Calculated properties

HISS run on Zr5C2N3 (P-6m2, hexagonal), in the Nb5C2N3 lattice finished: average DOS within approximately ±0.2 eV of the Fermi level = 0.272 states/eV per atom